Simulation summary

Compound & Space group & Case & Functional & Remark & Result \\
\hline
hexagonal silicon carbide & P6$_{3}$mc & F substituting for C at the Si-core basal-plane 30° Shockley partial, 4H polytype, Burgers vector 1/3⟨1-100⟩, line along ⟨11-20⟩, glide plane (0001), core structure: glide set, with its core atoms paired along the line, one defect per 12.3 Å of line & dielectric-dependent r2SCAN hybrid on r2SCAN geometries & the same calculation in r2SCAN missed its lab check in Si & defect–dislocation binding energy for q = +1, positive for attraction 1.88 eV \\
cubic silicon & Fd$\bar{3}$m & substitutional Ga on the Si site at the 30° Shockley partial dislocation, Burgers vector 1/6⟨112⟩, line along ⟨110⟩, glide plane (111), core structure: glide set, with its core atoms paired along the line, one defect per 15.4 Å of line & HSE06 on r2SCAN geometries & the same calculation in r2SCAN missed its lab check & defect–dislocation interaction energy, attraction counted as positive, Fermi energy 0.16 eV above the valence band edge 0.34 eV; defect–dislocation interaction energy, attraction counted as positive, Fermi energy 1.11 eV above the valence band edge 0.27 eV \\
cubic gallium arsenide & F$\bar{4}$3m & Ga_As at the Ga core of the 30° Shockley partial dislocation, Burgers vector 1/6⟨112⟩, line along ⟨110⟩, glide plane (111), core structure: glide set, with its core atoms paired along the line, one defect per 16.0 Å of line & r2SCAN meta-GGA & this method missed its lab check in Si & defect–dislocation binding energy at midgap E$_{F}$, q = 0 at the core and q = -1 in the bulk, positive for attraction 0.73 eV; defect–dislocation binding energy for q = 0, positive for attraction 1.00 eV; defect–dislocation binding energy for q = -1, positive for attraction 0.42 eV; defect–dislocation binding energy for q = -2, positive for attraction 0.21 eV \\
GaN & P63mc & B on Ga's site at the perfect basal screw dislocation, Burgers vector 1/3⟨11-20⟩, line along ⟨11-20⟩, core structure: shuffle set, in the middle of a six-membered ring, one defect per 12.7 Å of line & HSE06 on r2SCAN geometries & the same calculation in r2SCAN missed its lab check in Si & defect–dislocation interaction energy, attraction counted as positive, Fermi energy 0.16 eV above the valence band edge 2.41 eV; defect–dislocation interaction energy, attraction counted as positive, Fermi energy 2.98 eV above the valence band edge 1.43 eV \\
cubic molybdenum & Im$\bar{3}$m & Mo_i at the pure edge dislocation, b = (1/2)⟨111⟩,, Burgers vector b = 1/2⟨111⟩, ξ = ⟨112⟩, glide on (110), linear defect density of 1 per 7.7 Å & r2SCAN on PBEsol geometries & this method missed its lab check in other metals; may not be converged with the cell's size & defect–dislocation binding energy, positive for attraction 6.67 eV \\
cubic tungsten & Im$\bar{3}$m & substitutional Mg on the W site at the 1/2⟨111⟩ screw dislocation, 1/2⟨111⟩ dislocation, line along ⟨111⟩, one defect every 8.2 Å along the dislocation & r2SCAN on PBEsol geometries & this method missed its lab check & defect–dislocation binding energy, positive for attraction 0.50 eV \\
Rh & Fm-3m & Cr on Rh's site at the 1/2⟨110⟩ edge dislocation, Burgers vector 1/2⟨110⟩, line along ⟨112⟩, glide plane (111), one defect per 9.3 Å of line & r2SCAN on PBEsol geometries & this method missed its lab check in other metals & defect–dislocation binding energy, positive for attraction 0.11 eV \\
AlN & P63mc & O on N's site at the threading mixed (a+c) dislocation, Burgers vector 1/3⟨11-23⟩, line along [0001], glide plane (1-100), lowest core structure found, one defect per 10.0 Å of line & dielectric-dependent r2SCAN hybrid on r2SCAN geometries & the same calculation in r2SCAN missed its lab check in Si; may not be converged with the cell's size & defect–dislocation binding energy for q = +1, positive for attraction 1.75 eV \\
hexagonal titanium & P6$_{3}$/mmc & Mn_Ti at the prismatic ⟨a⟩ edge dislocation, Burgers vector b = 1/3⟨11-20⟩, dislocation line ∥ [0001], glide plane (1$\bar{1}$00), defect spacing along the line 9.2 Å & GGA-PBEsol & the same calculation in r2SCAN missed its lab check in other metals & defect–dislocation binding energy, positive for attraction 1.02 eV \\
Ge & Fd-3m & Al on Ge's site at the 30° Shockley partial, Burgers vector 1/6⟨112⟩, line along ⟨110⟩, glide plane (111), core structure: glide set, with its core atoms paired along the line, one defect per 16.1 Å of line & r2SCAN meta-GGA & this method missed its lab check in Si & defect–dislocation binding energy for q = -1, positive for attraction 0.22 eV \\
hexagonal ruthenium & P6$_{3}$/mmc & Cu replacing Ru at the 1/3⟨11-20⟩(0001) edge dislocation, Burgers vector b = 1/3⟨11-20⟩, dislocation line ∥ ⟨1-100⟩, glide plane (0001), defect spacing along the line 9.3 Å & RPBE on PBEsol geometries & the same calculation in r2SCAN missed its lab check in other metals & defect–dislocation binding energy, positive for attraction 0.81 eV \\